Calculated properties

At the r²SCAN+rVV10 level, CuSnSeS₂ (C2/m) shows a mean distance d_avg of the 4 nearest atoms from the Cu site of 2.390 Å.
At the PBEsol level, BaCu₂SiTe₃Se (Cm) shows a mean distance d_avg of the 4 nearest atoms from the Cu site of 2.605 Å.